Simulation summary

Within ωB97M-V//PBE0-D3(BJ), the gas-phase reaction TiCl3(NHiPr) → TiHCl3 + HN=CMe2 (remark: not checked against measurements; the saddle lies below the separated products) is found to have a single-step barrier height in enthalpy at 298 K of 167.3 kJ/mol, a single-step barrier height in Gibbs free energy at 298 K and 1 bar of 169 kJ/mol, a single-step barrier height in Gibbs free energy at 500 K and 1 bar of 169 kJ/mol and a single-step barrier height in Gibbs free energy at 700 K and 1 bar of 170 kJ/mol.
the gas-phase reaction Cu(thd)2 + HF → CuF(thd) + Hthd (thd: 2,2,6,6-tetramethyl-3,5-heptanedionato) was studied in ωB97M-V (remark: not checked against measurements; the saddle lies below the separated products; the barrier from the reactants' complex may be much higher), where its ΔH‡ (298 K), one step, relative to separated reactants equals 6.8 kJ/mol, its ΔG‡ (298 K, 1 bar), one step, relative to separated reactants equals 48 kJ/mol, its ΔG‡ (500 K, 1 bar), one step, relative to separated reactants equals 77 kJ/mol, its ΔG‡ (700 K, 1 bar), one step, relative to separated reactants equals 106 kJ/mol and its entropy of activation at 298 K and 1 bar (elementary step, from separated reactants) equals -138 J/(mol K).